Calculated properties

Na(110) contact on BaCO₃(100)
functional: r²SCAN+rVV10 with HSE06 band edges
remark: this method failed a lab check: a barrier's change between two metals on one substrate
Ec − EF at the interface: 1.30 eV
EF − Ev at the interface: 4.96 eV

Ru(0001) on aluminium diboride-structured ScB₂(101̄1)
functional: r²SCAN+rVV10
W_sep: 4.24 J m⁻²
effective work of adhesion min(W_sep, 2γ_metal): 4.24 J m⁻²
θc: 72 °
vertical distance across the interface: 1.76 angstrom

oxygen occupying the arsenic site at the boundary between the AlAs layer and the underlying GaAs(001), 1.56 x 10^14 cm^-2
functional: r²SCAN
remark: a nearly equal site gives another shift
dopant energy at the interface relative to that in bulk GaAs: -1.02 eV
dopant energy at the interface relative to that in bulk AlAs: -0.03 eV
partition energy E_part (in AlAs − in GaAs): -0.98 eV
shift of the VBO and CBO (AlAs − GaAs): 0.03 eV

Ti₂C(111) grown on Hf(0001)
functional: r²SCAN+rVV10
W_sep: 5.22 J m⁻²
shortest interatomic distance across the interface: 2.24 angstrom
work function of Ti₂C minus that of Hf: 0.19 eV

Lu₅Si₃ contact on GaN(0001̄)
functional: r²SCAN with HSE06 band edges
remark: this method failed its lab check
Ec − EF at the interface: 0.42 eV
EF − Ev at the interface: 2.73 eV

Cr(110) on berlinite-structured GaPO₄(011̄2)
functional: r²SCAN+rVV10
remark: this method failed a lab check: a work of adhesion's change between two substrates
W_sep: 2.12 J m⁻²
effective work of adhesion min(W_sep, 2γ_metal): 2.12 J m⁻²
θc: 109 °

interstitial Cl at the NiSi(212)/Si(001) interface, 1.69 x 10^14 cm^-2
functional: r²SCAN
remark: another sort of site lies lower; an idealized interface; this method failed its lab check
n-type Schottky barrier ΦBn: 0.37 eV
hole barrier height: 0.41 eV

NiAl contact on Si(111)
functional: r²SCAN with HSE06 band edges
remark: this method failed its lab check
Ec − EF at the interface: 0.61 eV
EF − Ev at the interface: 0.51 eV

ZrNi₃ contact on Si(100)
functional: r²SCAN with HSE06 band edges
remark: this method failed its lab check
Ec − EF at the interface: 0.42 eV
EF − Ev at the interface: 0.70 eV

a-Mg₀.₉Hf₀.₁O₁.₁ on a GaN substrate
functional: r²SCAN
remark: a learned potential made the glass
insulator density: 3.921 g/cc
electronic dielectric constant of the gate insulator: 3.063

Cs₂TeBr₆(100) deposited on MgSc₂S₄(100)
functional: r²SCAN+rVV10 with HSE06 band edges
valence band discontinuity ΔEv (positive if higher in Cs₂TeBr₆): 0.10 eV
conduction band discontinuity ΔEc (positive if higher in Cs₂TeBr₆): -0.07 eV

As₂S₃(010) grown on RuSi(110)
functional: r²SCAN+rVV10
W_sep: 1.24 J m⁻²
shortest interatomic distance across the interface: 2.07 angstrom
interface dipole barrier: -0.13 eV

bilayer CrOCl
functional: r²SCAN+rVV10
remark: this method failed a lab check: normal stiffness
normal stiffness: 45.0 GPa/nm

SrMoO₄(001) deposited on BaWO₄(001)
functional: r²SCAN+rVV10 with HSE06 band edges
valence band discontinuity ΔEv (positive if higher in SrMoO₄): 0.14 eV
conduction band discontinuity ΔEc (positive if higher in SrMoO₄): -0.89 eV

NiGe(011) grown on hexagonal CdS(101̄0)
functional: r²SCAN+rVV10
shortest interatomic distance across the interface: 2.33 angstrom
interface dipole barrier: -0.20 eV

single-layer MoTe₂/Tl(101̄0)
functional: r²SCAN+rVV10
unrelaxed work of separation W_sep: 0.414 J m⁻²
out-of-plane spacing between the 2D layer and the electrode: 3.168 angstrom
work function Φ of the contact: 3.665 eV
vacuum-level shift ΔE_vac upon sheet adsorption: 0.383 eV

a-Ga₀.₈Al₀.₂O₁.₀₉N₀.₂₇ on a 4H-SiC substrate
functional: dielectric-dependent PBE0
remark: a learned potential made the glass
computed band-gap energy of the gate insulator: 4.195 eV

Fm-3m HoTe(100) on I4/m Ga2Te5(121)
functional: r²SCAN+rVV10
shortest interatomic distance across the interface: 2.82 angstrom
interface dipole barrier: -1.28 eV

LaRu2 on 3C-SiC(110)
functional: r²SCAN
interface energy E_int: 0.85 J m⁻²

TlErS₂(0001) deposited on Ba₂ZnSb₂(110)
functional: r²SCAN+rVV10 with HSE06 band edges
remark: 4f levels left out
valence band discontinuity ΔEv (positive if higher in TlErS₂): -1.11 eV
conduction band discontinuity ΔEc (positive if higher in TlErS₂): 0.08 eV

amorphous B0.8Ge0.2O1.6 on 4H-SiC
functional: r²SCAN
remark: a learned potential made the glass
insulator density: 2.044 g/cc
electronic dielectric constant of the gate insulator: 2.059

trigonal Si₃N₄(101̄0) deposited on Pb₂OClF(010)
functional: r²SCAN+rVV10 with HSE06 band edges
valence band discontinuity ΔEv (positive if higher in Si₃N₄): 0.11 eV
conduction band discontinuity ΔEc (positive if higher in Si₃N₄): 2.92 eV

substitutional Sn on the Si site at the C49-TiSi₂(021)/Si(110) interface, 1.19 x 10^14 cm^-2
functional: r²SCAN
remark: an idealized interface; this method failed its lab check
Schottky barrier height change for electrons relative to the clean interface: -0.03 eV

KNbO3/PbSnO3 on KNbO3(001)
functional: a dielectric-dependent hybrid with spin–orbit coupling
valence band discontinuity ΔEv (positive if higher in KNbO₃): -0.380 eV
computed bandgap of KNbO₃: 2.889 eV
computed bandgap of PbSnO₃: 3.180 eV